## orthorhombic dicobalt silicide (Pnma, No. 62)
PBEsol+DMFT at 600 K with a fixed double counting results
relative DMFT spectral weight of the magnetic ions at the poorer gap edge (taken as 0 for no gap or a gap set by a wide band): 0.00 %